Computed values

At the r²SCAN on HSE06 geometries level, the Si_C–Va_C complex in 4H-SiC (4H polytype, charge -1, spin 1/2, on the quasi-cubic site of C and the quasi-cubic site of C, about C1 symmetry, nucleus: Si with 3 C at 1.90 to 1.96 Å, 2.89 Å from the atom with the most spin) shows a net spin within the atom's Voronoi cell of 0.190 electrons.
According to r²SCAN on HSE06 geometries, Nb_i in Si (charge 0, spin 1/2, about C3v symmetry, nucleus: Si with 4 Si at 2.35 to 2.36 Å, 6.09 Å from the atom with the most spin, mean of 6 alike) (remark: sensitive to the k-mesh) has a net spin within the atom's Voronoi cell of 0.005 electrons.
According to HSE06 hybrid DFT, B on Si's site next to a vacancy of N in beta-Si3N4 (P63/m) (charge +1, spin 1/2, on the N site with 3 Si at a mean 1.73 Å, about Cs symmetry, nucleus: Si with 4 N at 1.72 to 1.75 Å, 2.98 Å from the atom with the most spin, mean of 2 alike) (remark: this charge is never the stable one) has a net spin within the atom's Voronoi cell of 0.004 electrons, an integrated s spin density inside the atomic PAW sphere of 0.001 electrons, a N_p↑ − N_p↓ in the atom's PAW sphere of 0.001 electrons and an integrated d spin density inside the atomic PAW sphere of 0.001 electrons.
At the HSE06 hybrid DFT level, Sn on Si's site next to interstitial O in alpha-quartz SiO2 (P3221) (charge +2, spin 1, about C1 symmetry, nucleus: Si with 4 O at 1.56 to 1.92 Å, 2.77 Å from the atom with the most spin) shows a net spin within the atom's Voronoi cell of 0.020 electrons, an integrated s spin density inside the atomic PAW sphere of 0.002 electrons, a N_p↑ − N_p↓ in the atom's PAW sphere of 0.008 electrons and an integrated d spin density inside the atomic PAW sphere of 0.007 electrons.